Calculated properties

Calculations on F on N's site next to a vacancy of Ga in wurtzite GaN in P63mc (in its lowest form at each charge) with DD-r2SCAN (remark: not checked against measurements) yield a lowest principal value of the force dipole tensor at defect charge q = -1, Fermi level at the top of the valence band (positive when it dilates the crystal) of 5.1 eV, a middle principal elastic dipole moment at charge -1, Fermi level at VBM (sign convention: positive expands the crystal) of 5.1 eV and a highest principal component of the elastic dipole tensor, P_max (charge state -1, Fermi level at the valence band maximum, positive for expansion of the host) of 6.4 eV.